Formula & Case & Method & Remark & Result \\
\hline
amorphous HfO2 with 6.7 OH per nm², carrying the product of Mo(CO)6 → Mo(CO)5* + CO & H2 adsorbed, 1.19 nm² cell & transition-state theory on optB88-vdW//r2SCAN+rVV10 & not checked against measurements; one patch of a glass that a learned potential made & log10 of the rate coefficient for molecular desorption in s⁻¹ at 150 °C 12.8; log10 of the rate coefficient for molecular desorption in s⁻¹ at 250 °C 12.9; log10 of the rate coefficient for molecular desorption in s⁻¹ at 350 °C 13.0; log10 of the rate coefficient for molecular desorption in s⁻¹ at 450 °C 13.0 \\
bare TiN(100) & reaction [C4H9S]* + CCTBA → [C4H9S]Co2(CO)5(C6H10)* + CO (CCTBA = dicobalt hexacarbonyl tert-butylacetylene) at a full inhibitor layer of butanethiol (bound by BuSH → C4H9S* + ½ H2; 5.6 per nm²), 1.78 nm² cell, gas at 10 Pa & transition-state theory on optB88-vdW//r2SCAN+rVV10 & not checked against measurements; from a constrained structure, not a true saddle; its electronic state is in doubt; the final products' energy is unknown; the reference layer relaxed to a lower form; with estimated vibrations & log10 of the net turnover frequency in s⁻¹ at 150 °C, neglecting competing reactions -68.6; log10 of the net turnover frequency in s⁻¹ at 250 °C, neglecting competing reactions -56.0; log10 of the net turnover frequency in s⁻¹ at 350 °C, neglecting competing reactions -47.3 \\
bare W(110) slab & reaction [C5H14NSi]* + Y(MeCp)3 → MeCp* + [C5H14NSi]Y(MeCp)2* (Y(MeCp)3 = tris(methylcyclopentadienyl)yttrium) at a full inhibitor layer of (dimethylamino)trimethylsilane (bound by SiMe3(NMe2) → SiC5H14N* + ½ H2; 2.0 per nm²), 1.48 nm² supercell & optB88-vdW//r2SCAN+rVV10 & not checked against measurements; from a constrained structure, not a true saddle & TS energy relative to separated reactants 0.93 eV; activation barrier from the adsorbed state 1.92 eV \\